| formula | system | theory | remark | ε(+5/+4) − E_VBM, a-InGa₃Zn₂O₈ [eV] |
|---|---|---|---|---|
| C replacing O, plus added H, near the interface of an amorphous Al₂O₃ layer on amorphous InGa₃Zn₂O₈ | 5.9 Å into the amorphous InGa3Zn2O8 from interface 1 | HSE | one site in one model; one charge is only metastable; the passivant doesn't stay bonded at the defect; includes a wider rearrangement of the stack; an unsure charge correction; this method missed its lab check | 5.81 |